First-principles data

One impact of a neutral 25 eV Ar atom on GaN(0001), with three Cl for every four top Ga atoms (incident along the normal, on a line that passes 1.42 Å from Cl 1.8 Å above the top and 0.16 Å from Ga 0.1 Å below the top, slab at 0 K) was studied in r2SCAN molecular dynamics (remark: one trajectory, not a mean), where its max. recoil energy (target Cl atoms) equals 6.17 eV.